{"compound": "Sr₃FeScO₆", "space_group": "R3̄c", "method": "r2SCAN+U and HSE06", "optical dielectric constant": 3.90, "ε_ion": 14.2, "refractive index (RI)": 1.98, "Δn": 0.135, "reflectivity below the band gap": 0.107, "electronic polarisability [Å³ per formula unit]": 17.7}
{"compound": "InOBr", "space_group": "Pmmn", "method": "DFT-HSE06", "optical dielectric constant": 3.73, "refractive index (RI)": 1.93, "Δn": 0.212, "reflectivity below the band gap": 0.101, "electronic polarisability [Å³ per formula unit]": 7.25}
{"compound": "BaGeB2S6", "space_group": "P1", "method": "DFT-HSE06", "optical dielectric constant": 5.48, "refractive index (RI)": 2.34, "Δn": 0.107, "reflectivity below the band gap": 0.161, "electronic polarisability [Å³ per formula unit]": 28.4}
{"compound": "SiSF₂", "space_group": "Pnna", "method": "r2SCAN and r2SCAN+rVV10", "remark": "has imaginary modes", "optical dielectric constant": 2.54, "refractive index (RI)": 1.59, "Δn": 0.168, "reflectivity below the band gap": 0.052, "electronic polarisability [Å³ per formula unit]": 5.93, "largest ω_LO among the polar modes [cm^-1]": 975}
{"compound": "Cr4Zr3NbF24", "space_group": "Pm", "method": "r2SCAN+U and PBEsol+U", "remark": "has imaginary modes", "optical dielectric constant": 2.35, "refractive index (RI)": 1.53, "Δn": 0.009, "reflectivity below the band gap": 0.044, "electronic polarisability [Å³ per formula unit]": 40.5, "largest ω_LO among the polar modes [cm^-1]": 647}
{"compound": "orthorhombic Ru₂Ge₃", "method": "DFT-r2SCAN", "optical dielectric constant": 23.1, "ε_ion": 51.0, "refractive index (RI)": 4.80, "Δn": 0.259, "reflectivity below the band gap": 0.429, "electronic polarisability [Å³ per formula unit]": 15.9}
{"compound": "BaAlTaO₅", "space_group": "C2/c", "method": "DFT-HSE06", "optical dielectric constant": 3.60, "refractive index (RI)": 1.90, "Δn": 0.050, "reflectivity below the band gap": 0.096, "electronic polarisability [Å³ per formula unit]": 12.5}
{"compound": "Ag₂S", "space_group": "Cmcm", "expt.": "Ag2S (P21/c): refractive index 3.55 (at 589 nm, only one index listed)", "method": "DFT-HSE06", "optical dielectric constant": 7.38, "refractive index (RI)": 2.72, "Δn": 0.236, "reflectivity below the band gap": 0.213, "electronic polarisability [Å³ per formula unit]": 9.93}
{"compound": "SrCuSeF", "space_group": "P4/nmm", "method": "DFT-r2SCAN", "optical dielectric constant": 5.33, "ε_ion": 6.98, "refractive index (RI)": 2.31, "Δn": 0.385, "reflectivity below the band gap": 0.156, "electronic polarisability [Å³ per formula unit]": 10.2}
{"compound": "Na(CH₄ON₂)Cl·H₂O", "space_group": "C2", "method": "r2SCAN and r2SCAN+rVV10", "optical dielectric constant": 2.31, "ε_ion": 1.97, "refractive index (RI)": 1.52, "Δn": 0.080, "reflectivity below the band gap": 0.043, "electronic polarisability [Å³ per formula unit]": 10.1}
{"compound": "Mg2MnMoO6", "space_group": "P1", "method": "r2SCAN+U and HSE06", "optical dielectric constant": 5.98, "ε_ion": 12.7, "refractive index (RI)": 2.45, "Δn": 0.438, "reflectivity below the band gap": 0.176, "electronic polarisability [Å³ per formula unit]": 15.7}
{"compound": "Ba₂Hf₃S₈", "space_group": "C2/m", "method": "r2SCAN and r2SCAN+rVV10", "optical dielectric constant": 5.65, "ε_ion": 11.8, "refractive index (RI)": 2.38, "Δn": 0.266, "reflectivity below the band gap": 0.166, "electronic polarisability [Å³ per formula unit]": 50.7}